Computed values

HT-YbPdSb by r2SCAN → colour CIELAB (L*) 67, colour CIELAB (a*) -2, colour CIELAB (b*) -5, colour CIELAB (C*) 6
Mg4Ru2GeSi (P-6m2, #187) by r2SCAN → colour CIELAB (L*) 75, colour CIELAB (a*) 1, colour CIELAB (b*) 6, colour CIELAB (C*) 6
LaAgGa5 (P4/mmm, #123) by r2SCAN → colour CIELAB (L*) 88, colour CIELAB (a*) -2, colour CIELAB (b*) 5, colour CIELAB (C*) 5
Y4Pd3Pt (Pm, #6) by r2SCAN → colour CIELAB (L*) 75, colour CIELAB (a*) 2, colour CIELAB (b*) 3, colour CIELAB (C*) 3
AuGe2Se2 (C2/m, #12) by r2SCAN+rVV10 → colour CIELAB (L*) 71, colour CIELAB (a*) 2, colour CIELAB (b*) 1, colour CIELAB (C*) 2
Nb4Au (Fmmm) by r2SCAN → colour CIELAB (L*) 81, colour CIELAB (a*) 3, colour CIELAB (b*) 2, colour CIELAB (C*) 4
Ba2Au3ZnSb4 (P-4m2, #115) by r2SCAN+rVV10 → colour CIELAB (L*) 74, colour CIELAB (a*) 0.00, colour CIELAB (b*) -2, colour CIELAB (C*) 2
AlB2-type ThNi2 by r2SCAN → colour CIELAB (L*) 81, colour CIELAB (a*) 3, colour CIELAB (b*) 2, colour CIELAB (C*) 4
In3Ga3Sn (P63/m) by r2SCAN → colour CIELAB (L*) 97, colour CIELAB (a*) 0.00, colour CIELAB (b*) 0.00, colour CIELAB (C*) 0.00
Nb2Rh5Pt5 (C2/m, #12) by r2SCAN → colour CIELAB (L*) 85, colour CIELAB (a*) 0.00, colour CIELAB (b*) -1, colour CIELAB (C*) 1
Mg2PtGe (P63/mmc, #194) by r2SCAN → colour CIELAB (L*) 78, colour CIELAB (a*) -1, colour CIELAB (b*) 3, colour CIELAB (C*) 3
Y6PdTe5 (C2/m, #12) by r2SCAN+rVV10 → colour CIELAB (L*) 56, colour CIELAB (a*) 6, colour CIELAB (b*) -2, colour CIELAB (C*) 6